1. CsAlTi2O6 (space group P-1): r2SCAN+rVV10 atomic volume 13.9 A^3/atom
2. CuAgRbCl$_3$ (space group No. 4): HSE heat of formation -1.12 eV per atom